| crystal | symmetry | theory | remark | ΔE_mix vs. I-4 AgSnSiSe4 and I-4 AgSnGeSe4 [meV/atom] |
|---|---|---|---|---|
| Sn2Ag2SiGeSe8 | C2, #5 | HSE | doubtful: the cell and its end members may not have kept one structure | 0.242 |